- Sn3SeTe2 (P-3m1), As substituting for Se, 1 in 4: MACE-MPA-0 (machine-learned potential) ΔE$_{sub}$ 0.88 eV
- D022 TiAl$_3$ (I4/mmm), Hg incorporated on the Al sublattice (site 2 of 2), 1 in every 27 substituted: SCAN (remark: doubtful: it includes the strain energy of another functional's geometry) ΔE$_{sub}$ 0.58 eV
- D022 VAl3 (I4/mmm), Si substituting for Al (site 1 of 2), 1 in 27: DFT-r2SCAN ΔE$_{sub}$ 0.36 eV
- MgSnN$_2$ (P$\bar{6}$m2), C incorporated on the N sublattice (next to 3 Mg and 2 Sn), 1 in every 16 substituted: DFT-PBE ΔE$_{sub}$ 3.85 eV
- Hf$_2$Ta$_3$C$_5$ (C2/m), S incorporated on the C sublattice (next to 6 Hf), 1 in every 15 substituted: PET-MAD-S 1.6 (machine-learned potential) ΔE$_{sub}$ -0.32 eV
- Mo$_4$S$_3$Se$_5$ (P3m1), Nb incorporated on the Mo sublattice (site 2 of 4), 1 in every 12 substituted: MACE-MPA-0+D3(BJ) (machine-learned potential) ΔE$_{sub}$ -0.47 eV
- Ga$_4$AlN$_5$ (R3m), Si incorporated on the Ga sublattice (site 2 of 4), 1 in every 16 substituted: DFT-PBEsol ΔE$_{sub}$ 0.15 eV
- Na$_3$WN$_3$ (Cc), Ca incorporated on the Na sublattice (site 4 of 6), 1 in every 12 substituted: PET-MAD-S 1.6 (machine-learned potential) ΔE$_{sub}$ -1.72 eV
- C (Fd$\bar{3}$m), substitutional P atom, 1 in every 54 substituted: PBEsol+D3(BJ) (remark: doubtful: it includes the strain energy of another functional's geometry) ΔE$_{sub}$ 6.32 eV
- BAl3As4 (Amm2), Ge substituting for B, 1 in 4: PET-OMAD-S+D3(BJ) (machine-learned potential) ΔE$_{sub}$ -1.12 eV
- Na$_2$Be$_2$O$_3$ (P2$_1$/c), Ag incorporated on the Na sublattice, 1 in every 8 substituted: DFT-PBEsol ΔE$_{sub}$ 2.90 eV
- fluorite-type CoSi2 (Fm-3m), Pt substituting for Co, 1 in 8: MACE-MPA-0 (machine-learned potential) ΔE$_{sub}$ 0.26 eV